First-principles data

Within PBEsol ΔSCF on r2SCAN+rVV10 geometries, a surface Co atom (bonded to 7 Si, and to Si of the adsorbate; 0.4 Å below the adsorbate-free surface's top heavy atom) beside reacted SiBr4 (split into Br2Si (on Co and Si) and 2 × Br (on Co and Si)) on bare CoSi2(111), ending in a Si-Co-Si trilayer (coverage 0.91 per nm²) (remark: its lab check passed, but had no case like this; other products may be lower) is found to have a Co 2p3/2 core-level shift with respect to the substrate line of 0.07 eV.

Within RPBE ΔSCF on r2SCAN+rVV10 geometries, a Co atom (in C11H10Co2O5; bonded to 5 C, and to Al of the surface) of the adsorbed product of the step CCTBA → CO* + C11H10Co2O5* (CCTBA dissociates at its Co-C bond) on clean Al(111) (surface coverage 0.91 nm⁻²) (remark: not checked against measurements; the product may have lower forms; less sure for a transition metal in a compound) is found to have a core-level Co 2p3/2 binding-energy shift (relative to Co bonded to 5 C and Co in gaseous CCTBA, after adding the adsorbate-free surface's work function) of -2.36 eV.

Within r2SCAN ΔSCF on r2SCAN+rVV10 geometries, a surface Co atom (bonded to 9 Co, and to 2 C of the adsorbate; 0.2 Å above the adsorbate-free surface's top heavy atom; one of 2 alike) beside intact adsorbed RuCp2 on clean Co(0001) (surface coverage 1.19 nm⁻²) (remark: its lab check passed, but had no case like this; partly dissociated, with a bond stretched by over 18%; at best metastable, as a reacted form is lower; about the mean of a spin-split line) is found to have a Co 2p3/2 core-level shift with respect to the substrate line of -0.14 eV, a Co 2p3/2 initial-state shift vs. the substrate line of -0.20 eV and a final-state contribution to the Co 2p3/2 core-level shift relative to the substrate peak of 0.06 eV.

Within PBEsol ΔSCF on r2SCAN+rVV10 geometries, a Co atom (in C11H10Co2O5; bonded to 4 C and Co, and to 2 Mo of the surface) of the adsorbed product of the step CCTBA → CO* + C11H10Co2O5* (CCTBA dissociates at its Co-C bond) on bare Mo(110) (coverage 0.89 per nm²) (remark: not checked against measurements; the product may have lower forms; less sure for a transition metal in a compound) is found to have a core-level Co 2p3/2 binding-energy shift (relative to Co bonded to 5 C and Co in gaseous CCTBA, after adding the adsorbate-free surface's work function) of -3.10 eV.

Within PBEsol ΔSCF on r2SCAN+rVV10 geometries, a Co atom (in C4CoO4; bonded to 4 C, and to 3 Cu of the surface; one of 2 alike) of reacted Co2(CO)8 (split into 2 × C4CoO4 (on Cu)) on clean Cu(111) (surface coverage 1.14 nm⁻²) (remark: not checked against measurements; other products may be lower; less sure for a transition metal in a compound) is found to have a Co 2p3/2 binding energy shift with respect to Co bound to 5 C and another Co in gaseous Co2(CO)8 (adsorbate-free surface's work function added) of -2.47 eV.